First-principles data

At the r2SCAN ΔSCF on r2SCAN+rVV10 geometries level, a C atom (bonded to 3 H and N; one of 2 alike) of intact adsorbed SiMe3(NMe2) on clean GaAs(110) surface (adsorbed at a surface density of 0.74 × 10¹⁴ per cm²) (remark: not checked against measurements) shows a C 1s core-level shift (CLS) from the C site with 3 H and one N as nearest neighbors in an isolated DMATMS molecule of -0.52 eV, an initial-state contribution to the C 1s core-level shift relative to C bonded to 3 H and N in gas-phase SiMe3(NMe2) of 1.38 eV and a C 1s binding energy shift due to final-state screening (reference: carbon attached to 3 H and one N in an isolated SiMe3(NMe2) molecule) of -1.90 eV.

According to RPBE at r2SCAN's lattice, S_O–C_O in baddeleyite-type hafnia (charge state +4, 3-fold coordinated O site, C1 symmetry) has a ⟨d(C–O)⟩ over 2 O neighbors of the defect C of 1.329 angstrom.

According to scalar-relativistic PBE0, the isolated neutral V–Te diatomic system (lowest-energy state found, with respect to the isolated atoms) (remark: not checked against measurements) has a pair potential V(r) at r = 1.3 Å of 49.02 eV, a pair potential V(r) at r = 1.4 Å of 32.25 eV, a pair potential V(r) at r = 1.5 Å of 20.71 eV, a pair potential V(r) at r = 1.6 Å of 12.72 eV, a pair potential V(r) at r = 1.8 Å of 3.323 eV and a pair potential V(r) at r = 2 Å of -0.956 eV.

According to GGA-PBEsol, the band of the Si-H stretch of SiH2 bonded to two Si (the higher in wavenumber of 2 such; one mode per cell) at the reacting site before the step H* + H* → H2(g) (with both atoms from the first of two neighbouring top atoms that aren't dimerised (SiH-H and GeH-H); each site atom also has an outer H) on hydrogen-covered 2×1 silicon (001) surface (computational cell 2.4 nm² in area) has a d_avg of the bonds involved in the stretching mode of 1.502 angstrom.

According to r²SCAN, a W_Zr center in monoclinic zirconium dioxide has a minimum W–O interatomic distance in charge state -1 of 2.04 angstrom, an off-center displacement of W (charge state -1) of 0.10 angstrom, a minimum W–O interatomic distance in charge state -2 of 2.08 angstrom and an off-center displacement of W (charge state -2) of 0.16 angstrom.

At the rev-vdW-DF2//r2SCAN+rVV10 level, the reaction Hf-O-H* + Ti(OMe)4 → Hf-O-Ti(OMe)3* + MeOH (next cycle's ligand exchange; following O-H* + HfCl4 → O-HfCl3* + HCl and then O-HfCl3* + H2O → O-HfCl2(OH)* + HCl and then O-HfCl2(OH)* + H2O → O-HfCl(OH)2* + HCl and then O-HfCl(OH)2* + H2O → O-Hf(OH)3* + HCl; the grafted Hf is bonded to one O and one OH of the surface) on SiO₂(101) surface (α-cristobalite) bearing 4.9 OH/nm² as single silanols (slab model with a 1.63 nm² lateral cell) (remark: not checked against measurements) shows an adsorption energy before reaction (negative if bound) of -1.87 eV, an energy of reaction between isolated reactants and isolated products of -0.73 eV, a pre-desorption reaction energy, from separated reactants to adsorbed products of -1.74 eV and a desorption energy of the gaseous product of 1.00 eV.

At the harmonic transition-state theory on optB88-vdW//rev-vdW-DF2 level, the reaction of adsorbed Al(N(CH₃)₂)3 with adsorbed RhCl(PF₃)₂ to give adsorbed Al(N(CH₃)₂)3Cl and Rh(PF₃)₂ on the Al/Rh-terminated (110) surface of RhAl (remark: the same calculation in rev-vdW-DF2 missed its lab check on barriers; the saddle is only one stage's, and another may be higher; a much lower path may exist; DFT didn't follow the whole path) shows a log10(kf/s⁻¹) at 200 °C, per site at unit coverages of -12.6, a log10(kf/s⁻¹) at 300 °C, per site at unit coverages of -8.4, a log10(kf/s⁻¹) at 400 °C, per site at unit coverages of -5.4 and a lg(k_rev/s⁻¹) at 300 °C, site-normalised, unit coverages of -11.7.

According to LAK on r2SCAN geometries, an H atom (neighbours Ga at 1.56 Å (which has 4 O); nearest O at 2.82 and 2.83 Å) at an O vacancy holding one H (charge 0; as H on metal; the missing O was bonded to 2 Ga and 1 Zn; nearest metals Ga at 1.9 Å, Zn at 2.5 Å, Ga at 2.9 Å, Ga at 3.0 Å and In at 3.6 Å) in am-InGaZnO₄ (remark: not checked against measurements; a learned potential made the glass; this form is never the stable one in HSE06) has a ¹H isotropic hyperfine coupling constant of 3.8 MHz, a ¹H hyperfine interaction along the principal axis of weakest coupling of 2.4 MHz, a ¹H hyperfine coupling tensor principal component (intermediate in magnitude) of 2.7 MHz and an A_max(¹H) (hyperfine principal value of largest magnitude) of 6.3 MHz.

According to LDA, polar Pca2₁ ZrO₂ with cation-site fractions of 3.12% Zn and 3.12% Mo (zero stress, single Zr₃₀ZnMoO₆₄ SQS, single domain, axis 1 ∥ long axis, axis 3 ∥ P (fluorite reference)) (remark: not checked against measurements) has a 33 component of the piezoelectric stress tensor e of -1.88 C/m2, a 31 component of the piezoelectric stress tensor e of -1.68 C/m2, a 32 component of the piezoelectric stress tensor e of -1.87 C/m2, a 15 component of the piezoelectric stress tensor e of -0.22 C/m2 and a 24 component of the piezoelectric stress tensor e of 0.76 C/m2.

At the ωB97X-D3(BJ) level, gaseous RuMe (name: methylruthenium) shows a ruthenium–carbon distance of 2.034 angstrom.

According to r2SCAN on r2SCAN+rVV10 geometries, the reaction Si-O + H2O → Si-OH + H-O of one molecule with one Si-O bond in MgSiO₃ in non-crystalline form (at one typical 1.62 Å bond of the attacked SiO4 unit, leaving O shared by 1 Si and 2 Mg, its other bonds at 98° and 130° to this one) (remark: barely checked against measurements; a learned potential made the glass; other bonds change too; probably about 0.2 eV too low, to judge by coupled cluster on molecules; the search is unsure in glasses with a metal; includes the molecule's move from another atom, where it may react more easily; the attacked bond doesn't fully break) has a reaction barrier measured from the molecule's most stable state beside the bond of 2.77 eV.

According to r²SCAN, an O vacancy (charge +1; the missing O was bonded to 1 In, 1 Ga and 1 Zn; nearest metals Ga at 1.7 Å, Zn at 2.0 Å, In at 2.1 Å, In at 3.3 Å and Zn at 3.4 Å) in amorphous In-Ga-Zn-O (In:Ga:Zn = 2:1:2) (remark: not checked against measurements; a learned potential made the glass; the structure isn't a minimum in HSE06; this form is never the stable one in HSE06) has an rms width of the whole ESR spectrum from In, Ga and H hyperfine coupling of 48.9 mT, a root-mean-square width of the entire electron spin resonance spectrum arising from indium, gallium and hydrogen hyperfine interactions (neglecting the nucleus that broadens it most) of 18.6 mT and a spin PR (fraction of the ~160-atom supercell) of 0.067.